First-principles data

## Ta2NbC3 (C2/m)
DFT-PBEsol results
formation energy: -0.68 eV/atom